DFT results

We ran HSE06 on r²SCAN+rVV10 geometries on rock salt GaN with Zn on 8.33% of the cation sites and Hf on 8.33% of the cation sites (stress-free, one quasi-random Ga40Zn4Hf4N48 cell) (remark: not checked against measurements) and found that its highest filled level relative to the wurtzite phase's (aligned at the anions) is 0.03 eV and its lowest empty level relative to the wurtzite phase's (aligned at the anions) is -0.74 eV.

When an O atom (bonded to 2 In and 2 Zn; 2.70 Å from the defect) at an O vacancy holding one H (charge -1; as H on metal; the missing O was bonded to 2 In and 1 Ga; nearest metals In at 1.6 Å, In at 2.0 Å, In at 2.9 Å, In at 3.5 Å and Ga at 3.5 Å) in underdense amorphous InGaZnO4 of density 5.24 g/cm³ is calculated with DFT-r2SCAN (remark: not checked against measurements; a learned potential made the glass; metals trap two of the electrons, and in HSE06 such forms are almost never as stable as charge +1; without the cell's charged background, about 0.2 eV higher per unit of positive charge; with the core hole its sign may differ), the initial-state O 1s binding-energy shift (relative to its element's mean in the defect-free film) is -0.11 eV and the initial-state O 1s binding-energy shift (relative to the same atom without the defect) is 0.13 eV.

When CHCHCHCCH adsorbed on Al-terminated RuAl(100) is calculated with RPBE//rev-vdW-DF2 (remark: the same calculation in rev-vdW-DF2 missed its lab check), the formation energy (against CH4(g) and H2(g)) is 7.53 eV.

We ran HSE06 on r²SCAN geometries on the N PKA in Si3N4 (silicon nitride) (β-Si3N4, 182-atom supercell, T = 0 K, single 20.6 eV recoil event, site not on a 3-fold axis, coordinated by 3 Si, initial velocity ≈3° from [0001] and 34° from the vector to a bonded atom, N lying 2.9 Å along and 0.1 Å off the recoil line) (remark: not checked against measurements) and found that its potential energy over the perfect crystal's (at the trajectory's highest frame) is 16.57 eV.

We ran DFT-r2SCAN on V_OH defect (one H inside an O vacancy) in a-In-Ga-Zn-O with In:Ga:Zn = 1:4:1 (0 charge state, H coordinated to two Zn (1.67, 2.05 Å) and one In (2.15 Å), nearest O 2.60 Å from H) (remark: a learned potential made the glass) and found that its Bader charge of H is -0.48 e.

When gaseous GaMe3(NH3) (name: amminetrimethylgallium) is calculated with binary-encounter-Bethe (BEB) theory on Hartree-Fock orbitals with an ωB97M-V threshold (remark: not checked against measurements), the total electron-impact ionization cross section at 70 eV is 15.8 Å², the total electron-impact ionization cross section at 100 eV is 15.3 Å², the total electron-impact ionization cross section at 200 eV is 12.2 Å², the total electron-impact ionization cross section at 500 eV is 7.31 Å² and the total electron-impact ionization cross section at 1000 eV is 4.51 Å².

When a sodium dopant on a hafnium site in monoclinic hafnium oxide (total spin moment of 1 μB in the 0 charge state and 0 μB in the -1 charge state, with a metastable structure in the 0 charge state) is calculated with DFT-r2SCAN (remark: such energies were too low in their lab check), the vertical emission energy if radiative (electron capture at charge 0) is 3.06 eV.

When the reaction MoO2F2(g) + (CH3)2NNH2(g) → Mo(s) + 2 HCN(g) + 2 H2O(g) + 2 HF(g) is calculated with rev-vdW-DF2 (remark: this method missed its lab check, putting depositions too far uphill), the electronic reaction energy is 3.46 eV, the reaction free energy with each gas at 1 bar (200 °C) is 0.39 eV, the reaction free energy with each gas at 1 bar (300 °C) is -0.19 eV and the reaction free energy with each gas at 1 bar (400 °C) is -0.77 eV.

We ran LAK with a full core hole on r²SCAN geometries on an O atom (neighbours Zn at 1.98 Å (which has 4 O), Zn at 2.09 Å (4 O), In at 2.13 Å (5 O), In at 2.14 Å (5 O)) in indium zinc oxide (amorphous, 1 In per 3 Zn) (quenched sample #3, defects: none, rearranged to lower energy, broadening: 1 eV, energy calibration: measured ZnO peak) (remark: such values missed their lab check; a learned potential made the glass) and found that its onset of the O K-edge absorption (where the cross-section reaches 0.25 Mb) is 531.64 eV, its centroid of the O K-edge absorption (over 528 to 548 eV) is 538.49 eV, its peak energy of the O K-edge absorption (1st of 4 peaks) is 533.2 eV, its peak energy of the O K-edge absorption (2nd of 4 peaks) is 535.1 eV, its peak energy of the O K-edge absorption (3rd of 4 peaks) is 537.4 eV and its peak energy of the O K-edge absorption (4th of 4 peaks) is 543.3 eV.

We ran rev-vdW-DF2 on Al(Me-amd) adsorbed on Al-terminated θ-CuAl2(001) (Me-amd: N,N'-dimethylacetamidinate) and found that its C-C bond length within the adsorbate is 1.53 Å.

We ran rev-vdW-DF2//r²SCAN+rVV10 on the reaction O-H* + Ru(tmm)(CO)3 → O-Ru(CO)3(tmm·H)* (Ru(tmm)(CO)3 = tricarbonyl(trimethylenemethane)ruthenium) on SiOCH model surface of methylated a-SiO2 (2.8 Si-CH3/nm², 1.4 OH/nm²) (simulation cell cross-section 1.45 nm²) (remark: not checked against measurements; one patch of a glass that a learned potential made; the slab may have a lower form) and found that its reaction energy (from the separated reactants to the adsorbed products) is -0.70 eV.

When the reaction CH2CCCHCHC* → CHCCCHCHC* + H* on Ir(211) is calculated with rev-vdW-DF2, the C-H distance in the transition state (breaking bond) is 1.46 Å, the magnitude of the transition state's imaginary frequency (rigid slab) is 765 cm-1, the net Bader charge on the adsorbate in the transition state is -0.76 e and the zero-point correction to the forward barrier is -0.14 eV.

We ran B2GP-PLYP-D3(BJ)//ωB97X-D3(BJ) on gaseous IrO (name: iridium monoxide) (remark: not checked against measurements; includes a large, rough spin-orbit shift; a ground state's spin is unsure) and found that its vertical electron affinity is 2.01 eV and its adiabatic electron affinity is 2.02 eV.

We ran CCSD(T)//ωB97X-D3(BJ) on the gas-phase dissociative ionization e⁻ + iPrCpH → C8H11⁺ (SMILES C[C](C)C1=CC=CC1) + H + 2 e⁻ (parent molecule: 1-isopropylcyclopentadiene) and found that its thermochemical threshold energy at 0 K is 9.72 eV.

We ran DLPNO-CCSD(T)/CBS//B3LYP-D4 plus ωB97M-V/SMD solvation on the aqueous reaction H2O + Si(OH)2(GeH3)2 → Si(OH)3(GeH3) + GeH4 (undissociated molecules at 1 mol/L in pure water, no explicit solvent) (remark: checked against only a few measurements) and found that its Gibbs energy of reaction at 25 °C is -106.2 kJ/mol.

When Ti-doped polar orthorhombic ZrO2 (Pca2₁) with Ti on 6.25% of cation sites (in-plane lattice fixed to the polar phase's (111) plane at +2% biaxial strain, most stable orientation of this phase, one Zr30Ti2O64 special quasirandom structure) is calculated with HSE06 on r²SCAN+rVV10 geometries (remark: not checked against measurements), the highest filled level relative to the polar Pca21 film's (aligned at the anions) is 0.00 eV and the lowest empty level relative to the polar Pca21 film's (aligned at the anions) is 0.00 eV.